{"formula": "rhombohedral Sr3Au2", "sg": "R-3", "xc": "r2SCAN+rVV10", "ΔEf [eV atom⁻¹]": -0.66}
{"formula": "orthorhombic Ca5Ga2As6", "sg": "Pbam", "xc": "hybrid DFT (HSE06)", "ΔEf [eV atom⁻¹]": -1.05}
{"formula": "cubic Ca3AgO4", "sg": "Pm-3m", "xc": "DFT (r2SCAN)", "ΔEf [eV atom⁻¹]": -2.48}
{"formula": "tetragonal Nb4CuSi", "sg": "P4/mcc", "xc": "r2SCAN+rVV10", "ΔEf [eV atom⁻¹]": -0.29}
{"formula": "Ti2VO5", "sg": "Cmcm", "xc": "r2SCAN+U", "ΔEf [eV atom⁻¹]": -3.02}
{"formula": "MoI2", "sg": "Cmce", "xc": "r2SCAN+rVV10", "ΔEf [eV atom⁻¹]": -0.44, "experiment": "formation enthalpy -0.363 eV/atom"}
{"formula": "orthorhombic BaCuScTe3", "sg": "Cmcm", "xc": "DFT (r2SCAN)", "ΔEf [eV atom⁻¹]": -1.36}
{"formula": "Ba3Ni", "sg": "Cmmm", "xc": "DFT (r2SCAN)", "ΔEf [eV atom⁻¹]": 0.08}